First-principles data

- free-standing (011) slab of polar orthorhombic (Pca21) HfO2 with 12 cation layers, polar axis along c, 1×2 supercell, 1 O²⁻ transferred from the negative to the positive surface per 74 Å²: r2SCAN+rVV10 (remark: not checked against measurements) surface stress σs parallel to the 5.22 Å side of the cell (+ tensile, − compressive) -0.61 N/m, surface stress component perpendicular to the 5.22 Å axis (positive in tension) 5.77 N/m, magnitude of the surface stress fxy (x along the 5.22 Å cell edge) 0.28 N/m